DFT results

revTPSS run on HfZrN2 [P-6m2], +3% biaxial strain in the (11-20) plane (remark: doubtful) finished: mean magnitude of the group velocity on the Fermi surface = 4.673 10⁵ m/s
PET-MAD-S 1.6 (machine-learned potential) run on rhombohedral ordered Mg₀.₅Zn₀.₅Te [R3m], under 1.5 GPa finished: volume per atom = 30.0 Å³ per atom
DFT (PBE) run on rock-salt MoC (remark: without LO-TO splitting) finished: maximum zone-center phonon frequency (no LO-TO splitting) = 373 cm⁻¹
DFT (PBEsol) run on CuTe₂Cl, 2D slab, biaxially strained in plane by +2.4% finished: EA = 4.19 eV
GW (G0W0 from PBE) run on cubic YF₃ [Pm-3m] finished: calculated minimum direct band gap = 11.15 eV
DFT (PBE) run on TiTaAlC [P63mc] finished: density of states within about 0.2 eV of the Fermi energy = 0.350 states/eV per atom
DFT (PBEsol) run on hexagonal ordered Ta₀.₅Nb₀.₅N [P-6], using the TaVN₂ cell parameters finished: calculated band-gap energy = 0.00 eV
DFT (PBE) run on tetragonal NbMoCo₆ [P4/mmm] finished: net magnetization = 0.14 Bohr magnetons per atom